Calculated properties

Sc₅MgN₆ in C2/m
functional: r²SCAN
elastic constant (C44): 132 GPa
elastic constant (C55): 132 GPa
elastic constant (C66): 138 GPa
elastic constant (C15): 10.4 GPa
elastic constant (C25): -8.6 GPa
elastic constant (C35): 1.1 GPa

RuMnCrSb in F-43m
functional: r²SCAN
formation energy: -0.1 eV per atom

MnRb₂GeI₆ in P1
functional: r2SCAN+U+rVV10
quadrupole coupling size (Ge): 42.8 MHz
highest NQR line (Ge): 7.03 MHz

AuRh₃La₂ in R-3m
functional: r²SCAN
mean Bader basin volume (La): 20.0 Å³
mean Bader basin volume (Rh): 18.8 Å³
mean Bader basin volume (Au): 20.3 Å³

PaCr₂Li₂O₇ in Cm
functional: r2SCAN+U
mean electron effective mass: 3.90 electron masses

ScCuKS₃ in P2₁/m
functional: r²SCAN
nearest neighbours (Cu–S): 2.27 Å
nearest neighbours (Sc–S): 2.55 Å
nearest neighbours (K–S): 3.17 Å

Sc₂CeTl₃S₆ in C2/m
functional: r2SCAN+rVV10
energy above hull: 20 meV/atom
cohesive energy: 4.80 eV/atom
density: 5.82 g/cm³
formation energy with spin-orbit coupling: -1.572 eV/atom

C₆H₂Br₂N₂O in P2₁2₁2₁
functional: r2SCAN+rVV10
mean Bader basin volume (C): 9.4 Å³
mean Bader basin volume (H): 6.4 Å³
mean Bader basin volume (O): 12.3 Å³
mean Bader basin volume (N): 14.7 Å³
mean Bader basin volume (Br): 33.6 Å³

MnCr2RuO8 in Cmmm
functional: r2SCAN+U
log moment slope with log volume: 1.16
hydrostatic bulk modulus: 226 GPa

SnAuEr in P6₃mc
functional: r²SCAN
unscreened plasma energy of free electrons: 1.74 eV
least unscreened plasma energy over polarisations: 1.15 eV
lowest plasmon: 13.52 eV
sunlight absorbed by an opaque piece: 49 %
daylight through a 10 nm film: 14 %
width of hyperbolic range: 0.00 eV

Mn2FeO5 in Cmcm
functional: r2SCAN+U
log moment slope with log volume: 0.43
hydrostatic bulk modulus: 167 GPa

Mo2O4(P2O7) in Pnma
functional: r2SCAN shifted to the HSE06 gap
refractive index at long wavelengths: 1.87
electronic permittivity: 3.48
refractive index at 589 nm: 1.91
birefringence at long wavelengths: 0.159
birefringence at 589 nm: 0.166
Abbe number: 25